DFT results

Q: What does vdW-DF2 give for the (10-10) surface of CaZnIn (P-62m) (12.6 Å film) (remark: doubtful: it includes the strain energy of another functional's geometry)?
A: The surface energy σ is 0.5 J/m^2.

Task: estimate the r2SCAN result for ordered Cd0.75Zn0.25S (11-20) (R3m) (8.1 Å film).
Answer: ionization energy 6.3 eV